Calculated properties

PBEsol run on Pd9AuSn2 (P-3m1), using the Ni9AuSn2 cell parameters finished: mean distance to the nearest neighbour = 2.503 Å, mean distance from the Pd site to its first shell of neighbours = 2.619 Å
r2SCAN run on Hf6AlGaN (F-43m), using the Hf6InGaN cell parameters finished: mean distance to the nearest neighbour = 2.430 Å, mean distance from the Al site to its 12 nearest neighbours = 3.104 Å
HSE06+D3 run on InSH (Pm), under uniaxial strain of +2% in the [001] direction, other dimensions fixed finished: mean distance to the nearest neighbour = 1.928 Å, shortest distance from S to its first shell of neighbours = 2.519 Å, longest distance from S to its first shell of neighbours = 2.529 Å
HSE06 run on Ga4Al3InAs6Sb2 (Cm), +2.4% uniaxial strain along [100], other dimensions held finished: mean distance to the nearest neighbour = 2.524 Å, shortest distance from Sb to its first shell of neighbours = 2.603 Å, longest distance from Sb to its first shell of neighbours = 2.740 Å
PBEsol run on Cs4CdZnSn2 (C2/m), using the Rb4CdZnSn2 cell parameters finished: mean distance to the nearest neighbour = 3.211 Å, mean distance from the Cs site to its 15 nearest neighbours = 4.087 Å
PBEsol run on Cu4In2Sn (R-3m), using the Au4In2Sn cell parameters finished: mean distance to the nearest neighbour = 2.754 Å, mean distance from the Cu site to its 6 nearest neighbours = 2.776 Å
r2SCAN run on perovskite SrBiO3, biaxially strained by +3% in the (010) plane, cell otherwise fixed finished: mean distance to the nearest neighbour = 2.264 Å, shortest distance from Bi to its first shell of neighbours = 2.156 Å, longest distance from Bi to its first shell of neighbours = 2.401 Å
PBEsol run on Co2PtCu2 (R-3m), on the lattice of Co2NiCu2 finished: mean distance to the nearest neighbour = 2.435 Å, mean distance from the Pt site to its 12 nearest neighbours = 2.520 Å
r2SCAN run on WO3 (R-3c), on the lattice of TeO3 finished: mean distance to the nearest neighbour = 1.895 Å, mean distance from the W site to its 6 nearest neighbours = 1.895 Å
HSE06 run on In2HfBr2I4 (C2/m), biaxially strained by +3% in the (100) plane, cell otherwise fixed finished: mean distance to the nearest neighbour = 2.893 Å, shortest distance from Hf to its first shell of neighbours = 2.555 Å, longest distance from Hf to its first shell of neighbours = 2.871 Å
r2SCAN run on AgCd2GaS4 (Pm), using the AgCd2GaSe4 cell parameters finished: mean distance to the nearest neighbour = 2.436 Å, mean distance from the S site to its 4 nearest neighbours = 2.617 Å
PBEsol run on BeAu2SiTeSe3 (P1), using the BeAg2SiTeSe3 cell parameters finished: mean distance to the nearest neighbour = 2.356 Å, mean distance from the Au site to its 4 nearest neighbours = 2.691 Å
r2SCAN run on SrNiF4 (Cmcm), using the SrHgF4 cell parameters finished: mean distance to the nearest neighbour = 2.258 Å, mean distance from the Ni site to its 6 nearest neighbours = 2.179 Å
r2SCAN run on Y2Ni3MnGe4 (P-4m2), -2.4% biaxial strain in the (001) plane, other dimensions held finished: mean distance to the nearest neighbour = 2.482 Å, shortest distance from Y to its first shell of neighbours = 3.010 Å, longest distance from Y to its first shell of neighbours = 3.244 Å
PBEsol run on Ti3Sn (P63/mmc), using the Hf3Sn cell parameters finished: mean distance to the nearest neighbour = 3.032 Å, mean distance from the Ti site to its 12 nearest neighbours = 3.089 Å
PBEsol run on Mg4AuCu2Al (C2/m), +1.5% shear deformation between [100] and [010] finished: mean distance to the nearest neighbour = 2.715 Å, shortest distance from Au to its first shell of neighbours = 2.704 Å, longest distance from Au to its first shell of neighbours = 2.777 Å